Computed values

According to DFT-r2SCAN, interstitial Ga (Ga_i) in beta-gallium oxide in C2/m, no. 12 (net spin 1 μB at charge +2 and 0 μB at charge +1) (remark: one charge is never the lowest (negative U); such energies were too low in their lab check) has a vertical photoionization energy (electron release from charge +1) of 1.50 eV.
At the r2SCAN+rVV10 level, layered Al-doped Pca2₁ ZrO2, Al on 12.5% of cation sites filling adjacent cation planes ⊥ b in turn, with compensating vacancies on 3.12% of O sites (stress-free, Zr28Al4O62 cell) (remark: the polar phase is strongly distorted) shows an effective coordination number of Al of 4.5, a mean bond length of Al of 1.841 Å, an effective coordination number of Zr of 6.4, a mean bond length of Zr of 2.135 Å, an effective coordination number of O of 3.0 and a mean bond length of O of 2.085 Å.
At the DFT-r2SCAN level, the Al-C pair (Al_Si–C_Si) in diamond cubic silicon in Fd-3m, no. 227 (charge -1, C3v symmetry) shows a mean distance from C to 3 Si neighbours (for the defect's C, 64-site cell, one k-point) of 1.985 Å, a bond length Al-C (at the defect, 64-site cell, one k-point) of 2.100 Å and a net spin moment of 0 μB.
According to LAK, NiAs-type CuSn in P63/mmc (r2SCAN structure) has a product ρλ of resistivity and mean free path (constant mean free path, along a) of 9.12 ×10⁻¹⁶ Ω m², a product ρλ of resistivity and mean free path (constant mean free path, along c) of 10.6 ×10⁻¹⁶ Ω m² and a product ρλ of resistivity and mean free path (constant mean free path, from the conductivity's mean over directions) of 9.56 ×10⁻¹⁶ Ω m².